DFT results

crystal	space group	system	theory	remark	result
copper aluminum dioxide	R3m	-	LDA	-	lowest optical phonon at the zone centre (negative if imaginary) 41.94 cm⁻¹
ScB2As3	P-3m1	at 4.5 GPa	r²SCAN	-	density of states within about 0.4 eV of the Fermi level 0.474 states/eV per atom
phosphorus(III) iodide	-	nanosheet	HSE06	-	electron affinity 3.86 eV
ZrTi3Si2Ge2	Pmmm	-	rSCAN	doubtful: it includes the strain energy of another functional's geometry	energy of formation -0.50 eV/atom